Compound, Space group, Case, Theory, Remark, Result
"methylated amorphous SiO2 as a model for SiOCH, with 2.8 Si–CH3 nm⁻² and 1.4 OH nm⁻²", -, "reaction CF3COOH → O2CCF3* + H* (opening one of the surface's Si-O bonds), 1.45 nm² periodic slab, gas held at 10 Pa", transition-state theory on rev-vdW-DF2//r2SCAN+rVV10, "this method missed its lab check on sticking probabilities; one patch of a glass that a learned potential made; the product can fall back, so it assumes a further step that takes 1 s; the slab may have a lower form; with estimated vibrations", "log10 of the net rate per site in s⁻¹ at 150 °C, ignoring competing reactions -16.9; log10 of the net rate per site in s⁻¹ at 250 °C, ignoring competing reactions -16.4; log10 of the net rate per site in s⁻¹ at 350 °C, ignoring competing reactions -16.0; log10 of the net rate per site in s⁻¹ at 450 °C, ignoring competing reactions -15.8"
van der Waals stack of 3 GaSe monolayers in AbbA-BccB-CaaC registry, -, "atomic planes listed from the bottom, A/B/C for anions and a/b/c for cations", rev-vdW-DF2 with spin-orbit coupling, not checked against measurements, "vacuum-aligned VBM (upper-side vacuum as zero, at 0.11 of the Γ-to-K path) -5.511 eV; share of the VBM partial charge density in layer 1 from the bottom 24 %; share of the VBM partial charge density in layer 2 from the bottom 48 %; share of the VBM partial charge density in layer 3 from the bottom 28 %; Γ-valley conduction band edge Ec relative to the vacuum level on the upper side -4.384 eV; proportion of the conduction-band-edge state localised in layer 1 from the bottom 32 %"
gaseous IrBr2, -, name: iridium dibromide, ωB97M-V//ωB97X-D3(BJ), not checked against measurements; a ground state's spin is unsure, ionization energy (adiabatic) 9.76 eV
CH3(a) → CH2(a) + H(a) on the Si-terminated (112) face of the tetragonal polymorph of MoSi2, -, -, harmonic transition-state theory on r2SCAN+rVV10//rev-vdW-DF2, the same calculation in rev-vdW-DF2 missed its lab check on barriers; the surface itself rearranges, "log10 kf(200 °C) in s⁻¹ -2.6; log10 kf(300 °C) in s⁻¹ 0.0; log10 kf(400 °C) in s⁻¹ 1.8; log10(k_rev/s⁻¹) at 300 °C, per site at unit coverages 3.7"
wurtzite-type AlN with calcium substituted on 8.33% and tantalum on 4.17% of the cation sites, -, "relaxed lattice parameters and positions (zero stress), one Al42Ca4Ta2N48 SQS, no configurational averaging", hybrid DFT (HSE06), the same calculation in r2SCAN+rVV10 missed its lab check, ion-clamped dielectric constant perpendicular to c 4.37; optical dielectric constant along the c-axis 4.56
gas-phase dissociation GeH3(OSiMe3) → GeH2(OSiMe3) + H, -, -, PBE0-D3(BJ)//ωB97X-D3(BJ), not checked against measurements, bond dissociation energy D_0 3.38 eV
monoclinic HfO2, P21/c, "Ag migration by the interstitial mechanism, path: the lowest for long-range travel within one plane, charge +2", DFT (r2SCAN), not checked against measurements, migration energy 2.88 eV
ordered Hf0.5Zr0.5O2, Cmmm, "B_O center, site 4j, neighbors 2 × Hf + 1 × Zr, mean distance 2.10 Å", DD-RSH-CAM, a further charge may be stable, "maximum stable charge state, q_max 5 e; lowest stable charge state -3 e"